At the r2SCAN level, CaSnO$_2$S(1 1 0) [P4mm, No. 99] (terminated by a half-occupied layer of O, with CaSnS beneath) shows an outward displacement of the outermost O atoms relative to the slab centre of -0.13 Å. According to HSE06, Mg at the Al position (MgAl) in strontium aluminum oxide SrAl$_2$O$_4$ [P6$_3$, No. 173] (Wyck. 6c, x/a = 0.02, y/b = 0.34, z/c = 0.7) has a (+/−) CTL above the VBM of 1.25 eV and a (+/−) CTL below the CBM of 4.58 eV. According to r2SCAN, the Cu–Zn antisite pair in copper zinc oxide Cu$_2$ZnO$_4$ [Fd$\bar{3}$m, No. 227] (charge: 0) has an energy required to interchange two atoms on nearby lattice sites of 1.35 eV. At the r2SCAN level, the (100) surface of titanite-type CaSi2O5 [C2/c] (ending in O over O and CaSi2O) shows a calculated surface band gap of 5.03 eV. According to r2SCAN, a random solid solution of Zr$_5$Ge$_{0.75}$Pt$_{2.25}$ [P6$_3$/mcm, No. 193] has a mean first-shell distance R for Zr–Ge pairs of 2.89 Å, a mean first-shell distance R for Zr–Pt pairs of 2.90 Å, an average first-neighbour Ge–Ge interatomic distance of 3.36 Å, a mean first-shell distance R for Ge–Pt pairs of 3.42 Å and an average first-neighbour Pt–Pt interatomic distance of 3.16 Å. At the r2SCAN with HSE06 band edges level, a Sn vacancy (VSn) in intermetallic SrCaSn [Pnma, No. 62] (Δμ at the growth limit of lowest defect ΔH$_f$) (remark: further charges may be stable) shows a formation energy ΔE$_f$ with the Fermi level at the center of the bandgap of 0.68 eV. At the DD-RSH-CAM level, a Te vacancy (VTe) in ZnAlSbTe [R3m, No. 160] (remark: further charges may be stable) shows a (2+/0) CTL above the VBM of 0.78 eV, a (2+/0) CTL below the CBM of 1.50 eV, a (0/2−) CTL above the VBM of 1.64 eV and a (0/2−) CTL below the CBM of 0.64 eV. According to r2SCAN, a (1 3 1)-oriented surface of nickel germanide Ni$_5$Ge$_3$ [C2/c, No. 15] (Ni$_{10}$Ge$_6$-terminated, with Ge beneath) has a work function Φ of 4.89 eV. At the r2SCAN level, the (001) surface of Ba3Ru2O7 [I4/mmm] (ending in O over Ba) shows a surface energy per unit area of 0.44 J m⁻². According to HSE06, a N–Ge defect pair (NO–GeGa) in β-Ga$_2$O$_3$ [C2/m, No. 12] (remark: Ge_Ga–N_O(+5) is lower with its parts further apart; Ge_Ga–N_O(+5) may not be converged; the host may rearrange around Ge_Ga–N_O(+3)) has a (5+/3+) CTL above the VBM of 0.55 eV and a (5+/3+) CTL below the CBM of 3.63 eV. According to r2SCAN, a (0001)-oriented surface of zirconium tin selenide Zr$_5$Sn$_3$Se [P6$_3$/mcm, No. 193] (Zr$_3$Sn$_3$-terminated, with Zr$_2$Se beneath) has a work function Φ of 3.89 eV. At the HSE06 level, an I vacancy (VI) in Ra$_2$B$_5$O$_9$I [Pnn2, No. 34] (on the 2b lattice site at 0, 0.5, -0.13) shows a (+/0) CTL above the VBM of 3.58 eV, a (+/0) CTL below the CBM of 1.77 eV, a (0/−) CTL above the VBM of 5.08 eV and a (0/−) CTL below the CBM of 0.27 eV. According to r2SCAN+rVV10, C$_{20}$H$_{26}$O$_{16}$Zn$_2$(0 0 1) [P$\bar{1}$, No. 2] (terminated by 2 H, with O beneath) has a surface energy per unit area of 0.38 J m⁻². According to r2SCAN, the (111) surface of rock-salt CrN [Fm-3m] (ending in half a plane of N over Cr) has a sphere-integrated magnetic moment of the topmost chromium atoms of 1.99 μ_B. According to r2SCAN with HSE06 band edges, a Na vacancy (VNa) in Na$_3$Ag$_3$W$_2$O$_6$F$_6$ [R$\bar{3}$, No. 148] (3a site (0, 0, 0), in equilibrium with the host's decomposition products) (remark: further charges may be stable) has an E$_f$(q = 0, E$_F$ = E$_{VBM}$) of 0.76 eV and an E$_f$(q = -1, E$_F$ = E$_{VBM}$) of 1.91 eV. At the r2SCAN+rVV10 with HSE06 band edges level, Sb vacancy in MgSnSb2 [I-42d] shows a ZPL position for electron capture by a center of charge 0 of 0.67 eV, a d$_{FC}$ (electron capture, initial charge state 0) of 0.16 eV, a mean phonon energy of the q → q − 1 electron-capture transition with q = 0 of 13 meV, a classical electron capture barrier for charge state 0 of 0.40 eV, an emission peak energy for radiative electron capture in charge state 0 of 0.51 eV and a full width at half maximum of the emission band at 300 K for electron capture at charge 0 of 0.22 eV. According to r2SCAN, a (2 0 $\bar{1}$)-oriented surface of barium indium iridium oxide Ba$_4$InIr$_3$O$_{12}$ [C2/m, No. 12] (terminated by a half-occupied layer of In, with Ba beneath) has a sphere-integrated magnetic moment of the topmost iridium atoms of 0.74 μ_B. At the r2SCAN level, orthorhombic Cu$_3$AsS$_4$(1 1 0) (CuS-terminated, with CuS and CuS beneath) shows an outward displacement of the outermost Cu atoms relative to the slab centre of -0.57 Å and an outward displacement of the outermost S atoms relative to the slab centre of 0.06 Å. At the r2SCAN level, a H–vacancy defect pair ($\mathrm{H_{i}}$–$\mathrm{V_{Al}}$) in θ-Al$_2$O$_3$ (remark: v_Al–H_i(-4) may not be converged; v_Al(-3) may not be converged) shows a pairing energy (> 0 is attractive) for $\mathrm{V_{Al}}^{3-}$ + $\mathrm{H_{i}}^{-}$ ⇌ ($\mathrm{V_{Al}}$–$\mathrm{H_{i}}$)$^{4-}$ of -0.78 eV. According to r2SCAN, ZnGeAs$_2$(0001) [R3m, No. 160] (As-terminated, with Ge beneath) has a work function Φ of 5.31 eV. According to HSE06, a Sr vacancy (VSr) in strontium copper zinc oxide Sr$_9$Cu$_2$Zn$_4$O$_{14}$ [C2/m, No. 12] (lattice site 4i, frac. coords [0.19, 0, 0.07]) (remark: further charges may be stable) has a (−/2−) CTL above the VBM of 1.06 eV and a (−/2−) CTL below the CBM of 2.57 eV. At the HSE06 level, the (101) surface of YZnAsO [P4/nmm] (ending in As over ZnO, from the bulk band edges) shows an E$_{vac}$ − E$_{CBM}$ of 3.25 eV. At the HSE06 level, an O vacancy (VO) in lithium niobium oxide Li$_7$NbO$_6$ [R3, No. 146] (remark: The perfect crystal gains by a distortion that a defect or a carrier set off in another calculation, so it is probably unstable at 0 K, and these numbers are for the undistorted form) shows a (2+/+) CTL above the VBM of 3.35 eV, a (2+/+) CTL below the CBM of 2.01 eV, a (+/0) CTL above the VBM of 4.09 eV, a (+/0) CTL below the CBM of 1.27 eV, a (0/−) CTL above the VBM of 4.63 eV and a (0/−) CTL below the CBM of 0.73 eV. According to r2SCAN with HSE06 band edges, a Ta self-interstitial ($\mathrm{Ta_{i}}$) in aluminum tantalum oxide AlTaO$_4$ [Pbcn, No. 60] (remark: further charges may be stable) has a number of unpaired electrons (q = +5) of 0.00, a number of unpaired electrons (q = +3) of 0.00, a number of unpaired electrons (q = +1) of 0.00, a number of unpaired electrons (q = 0) of 1 and a number of unpaired electrons (q = -1) of 0.00. According to r2SCAN, SrGa$_2$Ge$_2$O$_8$ [P2$_1$/c, No. 14] has an enthalpy of formation of -2.21 eV atom⁻¹. According to HSE06, KSb$_2$(PO$_4$)(SO$_4$)$_2$(0 1 1) [P$\bar{1}$, No. 2] (K-terminated, with O beneath, from the bulk band edges) has an E$_{vac}$ − E$_{CBM}$ of 1.28 eV. At the r2SCAN level, a (0 1 0)-oriented surface of palladium gold fluoride PdAuF$_5$ [P$\bar{1}$, No. 2] (terminated by a half-occupied layer of Au, with F beneath) shows an energy of the lowest unoccupied surface state below the CBM of 0.21 eV and a direction-averaged surface stress (tensile positive) of 0.9 N/m. At the r2SCAN+U level, SrNi$_2$(PO$_4$)$_2$(0 1 0) [P$\bar{1}$, No. 2] (NiO-terminated, with O, O, P and O beneath, from the bulk band edges) shows an E$_{vac}$ − E$_{CBM}$ of 3.21 eV. According to HSE06, a Li–Li defect pair (LiGa–LiGa) in gallium nitride GaN (remark: the host may rearrange around Li_Ga–Li_Ga(0)) has a pairing energy (> 0 is attractive) for p-type limit, E$_F$ = E$_v$ of 1.70 eV and a pairing energy (> 0 is attractive) for neutral defects of 1.80 eV. According to r2SCAN, a (01$\bar{1}$2)-oriented surface of nowackiite (Cu$_6$Zn$_3$As$_4$S$_{12}$) (AsS-terminated, with AsS and Cu beneath, from the bulk band edges) has an E$_{vac}$ − E$_{CBM}$ of 4.27 eV. According to HSE06, an In–Al defect pair (InHf–AlHf) in monoclinic HfO$_2$ [P2$_1$/c, No. 14] (remark: shallow levels aren't counted) has a lower limit of the stable charge-state range of -2 e. At the HSE06 level, a Li-on-Pr antisite (LiPr) in lithium praseodymium oxide LiPrO$_2$ [P2$_1$/c, No. 14] (remark: further charges may be stable; 4f levels left out) shows a (0/2−) CTL above the VBM of 1.00 eV and a (0/2−) CTL below the CBM of 3.95 eV.